We ran PW6B95-D3(BJ)//ωB97X-D3(BJ) on the post-reactive complex for NbCl5 + Al(CH3)3 → Nb(CH3)Cl4 + Al(CH3)2Cl (ligand exchange, gas phase) (S = 0) (remark: not checked against measurements) and found that its 298 K enthalpy referenced to the isolated reactants is -124.7 kJ/mol.
We ran PW6B95-D3(BJ)//ωB97X-D3(BJ) on the product complex of the gas-phase protolysis Cu(iPr-amd) + CH3OH → Cu(CH3O) + HiPr-amd (singlet; HiPr-amd: N,N'-diisopropylacetamidine, iPr-amd: N,N'-diisopropylacetamidinate) (remark: not checked against measurements) and found that its 298 K enthalpy referenced to the isolated reactants is -134.2 kJ/mol.
We ran ωB97M-V//ωB97X-D3(BJ) on the pre-reaction complex for the gas-phase abstraction reaction SiH(CH3)3 + O → Si(CH3)3 + OH (spin triplet) (remark: not checked against measurements) and found that its 298 K enthalpy referenced to the isolated reactants is -6.4 kJ/mol.
We ran PBE0-D3(BJ)//ωB97X-D3(BJ) on the exit-channel complex of the gas-phase TiF4 + SiCl3 → TiF3 + SiCl3F abstraction (2S+1 = 2) (remark: not checked against measurements) and found that its 298 K enthalpy referenced to the isolated reactants is -95.8 kJ/mol.
We ran PBE0-D3(BJ)//ωB97X-D3(BJ) on the post-reactive complex for ZrF4 + Si2H6 → ZrHF3 + SiH3SiH2F (ligand exchange, gas phase) (S = 0) (remark: not checked against measurements) and found that its 298 K enthalpy referenced to the isolated reactants is 66.5 kJ/mol.
When the entrance-channel complex of the gas-phase RhCl(CO)2 + SiHCl3 → Rh(SiCl3)(CO)2 + HCl silylation (S = 0) is calculated with r²SCAN-D4//ωB97X-D3(BJ) (remark: not checked against measurements), the 298 K enthalpy referenced to the isolated reactants is -57.1 kJ/mol.
We ran PW6B95-D3(BJ)//ωB97X-D3(BJ) on the reactant complex of the gas-phase reaction Hf(CH3O)3Cp + Si(OH)(NH2)3 → Hf(OSi(NH2)3)(CH3O)2Cp + CH3OH (singlet; second reactant: a molecular model of a silanol on nitride; surface modeled: silicon nitride) (remark: not checked against measurements) and found that its 298 K enthalpy referenced to the isolated reactants is -52.5 kJ/mol.
We ran r²SCAN-D4//ωB97X-D3(BJ) on the product complex of the gas-phase ligand exchange Cu(iPr-amd) + Al(CH3)2Cl → CuCl + Al(iPr-amd)(CH3)2 (singlet; iPr-amd: N,N'-diisopropylacetamidinate) (remark: not checked against measurements) and found that its 298 K enthalpy referenced to the isolated reactants is -268.7 kJ/mol.